According to DFT (PBEsol), CaAlGa3O7 (space group P1, triclinic) (under uniaxial strain of +1% in the [010] direction) has an elastic strain energy of 0.320 meV/atom and a uniaxial stress (tension positive) of 0.870 GPa.
According to DFT (PBEsol), MoSnO4 (space group P213, cubic) has a compression modulus of 20 GPa.